First-principles data

When V₃WMn₂ [#123] is calculated with r2SCAN, the maximum spin moment within an atomic sphere is 2.75 Bohr magnetons.
When Mn3Pt4Al [I4/mmm] is calculated with r2SCAN, the maximum spin moment within an atomic sphere is 4.09 Bohr magnetons.
When Mg₃MnO₄ [#65] is calculated with r2SCAN+U, the maximum spin moment within an atomic sphere is 4.22 Bohr magnetons.
We ran r2SCAN on YNbSi [#139] and found that its maximum spin moment within an atomic sphere is 0.18 Bohr magnetons.
We ran r2SCAN on MnCoRh₆ [#123] and found that its maximum spin moment within an atomic sphere is 3.70 Bohr magnetons.
We ran r2SCAN on Ca₂AgCoN₂ [#47] and found that its maximum spin moment within an atomic sphere is 1.37 Bohr magnetons.
When HfTi₄Rh [#12] is calculated with r2SCAN, the maximum spin moment within an atomic sphere is 0.30 Bohr magnetons.
When Ca₃Ni₂Pt₇ [#166] is calculated with r2SCAN, the maximum spin moment within an atomic sphere is 0.59 Bohr magnetons.
When Ca₃FeN₃ [#63] is calculated with r2SCAN, the maximum spin moment within an atomic sphere is 2.17 Bohr magnetons.
We ran r2SCAN on HfFe2SiC [Cmcm] and found that its maximum spin moment within an atomic sphere is 1.73 Bohr magnetons and its energy by which the best altermagnetic configuration is favored over the best non-altermagnetic one is -46 meV per magnetic atom.
When ferrous pyrophosphate [#2] is calculated with r2SCAN+U, the maximum spin moment within an atomic sphere is 3.42 Bohr magnetons.
When Na₂NpF₆ [#150] is calculated with r2SCAN+U, the maximum spin moment within an atomic sphere is 2.59 Bohr magnetons.
When Cr₂NiIr [#123] is calculated with r2SCAN, the maximum spin moment within an atomic sphere is 2.51 Bohr magnetons, the average spin splitting in the highest 1 eV of occupied states is 0.171 eV, the mean spin-splitting energy over the first 1 eV of the unoccupied bands is 0.18 eV, the maximum spin polarisation of the current is 30 % and the energy by which the best altermagnetic configuration is favored over the best non-altermagnetic one is 145 meV per magnetic atom.
We ran r2SCAN on PuReB₂ [#62] and found that its maximum spin moment within an atomic sphere is 4.22 Bohr magnetons and its energy by which the best altermagnetic configuration is favored over the best non-altermagnetic one is -81 meV per magnetic atom.
We ran r2SCAN on SrMnAl₃ [#221] and found that its maximum spin moment within an atomic sphere is 1.85 Bohr magnetons.
When FeAu₄ [#87] is calculated with r2SCAN, the maximum spin moment within an atomic sphere is 3.38 Bohr magnetons.
When Sr₃CrSn₂O₉ [#12] is calculated with r2SCAN+U, the maximum spin moment within an atomic sphere is 1.68 Bohr magnetons.
We ran r2SCAN on La5Co3 [P-1] and found that its maximum spin moment within an atomic sphere is 1.41 Bohr magnetons.
When CrNiRh [#44] is calculated with r2SCAN, the maximum spin moment within an atomic sphere is 2.50 Bohr magnetons.
We ran r2SCAN on La₄ZnSi₃ [#25] and found that its maximum spin moment within an atomic sphere is 0.18 Bohr magnetons.
When Sc6CrRh5 [Immm] is calculated with r2SCAN, the maximum spin moment within an atomic sphere is 3.53 Bohr magnetons.
When NiIr₂ [#63] is calculated with r2SCAN, the maximum spin moment within an atomic sphere is 0.33 Bohr magnetons.
We ran r2SCAN+U+rVV10 on NaTl₃Mn₂Cl₈ [#164] and found that its maximum spin moment within an atomic sphere is 4.27 Bohr magnetons.
We ran r2SCAN+U+rVV10 on Co₃MnO₈ [#166] and found that its maximum spin moment within an atomic sphere is 2.64 Bohr magnetons.
When KGd₂AgSe₄ [#63] is calculated with r2SCAN+rVV10, the maximum spin moment within an atomic sphere is 6.99 Bohr magnetons and the energy by which the best altermagnetic configuration is favored over the best non-altermagnetic one is -3.3 meV per magnetic atom.
We ran r2SCAN+U on olivine manganese(III) phosphate and found that its maximum spin moment within an atomic sphere is 3.30 Bohr magnetons and its energy by which the best altermagnetic configuration is favored over the best non-altermagnetic one is -2.2 meV per magnetic atom.
When ZrCoPt2 [P4/mmm] is calculated with r2SCAN, the maximum spin moment within an atomic sphere is 1.64 Bohr magnetons.
We ran r2SCAN on LiAcIrO5 [C2/c] and found that its maximum spin moment within an atomic sphere is 1.02 Bohr magnetons and its energy by which the best altermagnetic configuration is favored over the best non-altermagnetic one is -17 meV per magnetic atom.
When Ca₂Co(BO₃)₂ [#12] is calculated with r2SCAN+U, the maximum spin moment within an atomic sphere is 2.63 Bohr magnetons.
When CuCoP2O7 [P1] is calculated with r2SCAN+U, the maximum spin moment within an atomic sphere is 2.57 Bohr magnetons.
We ran r2SCAN on ZnPdGaO₄ [#12] and found that its maximum spin moment within an atomic sphere is 0.54 Bohr magnetons and its energy by which the best altermagnetic configuration is favored over the best non-altermagnetic one is -26 meV per magnetic atom.
When FeSiP₃O₁₁ [#167] is calculated with r2SCAN+U, the maximum spin moment within an atomic sphere is 4.11 Bohr magnetons and the energy by which the best altermagnetic configuration is favored over the best non-altermagnetic one is -1.1 meV per magnetic atom.